Calculated properties

KAlSi in F-43m by PET-OMat-S (machine-learned potential) (remark: without LO-TO splitting) => highest Γ-point phonon frequency 283 cm-1
zircon-type ScPO4 in I41/amd by GGA-PBEsol (remark: without LO-TO splitting) => highest Γ-point phonon frequency 1055 cm-1
half-Heusler NiSnZr in F-43m, #216 by PET-MAD-S 1.6 (machine-learned potential) (remark: without LO-TO splitting) => highest Γ-point phonon frequency 221 cm-1
omega-Ti, under 8 GPa by GGA-PBEsol (remark: without LO-TO splitting) => highest Γ-point phonon frequency 238 cm-1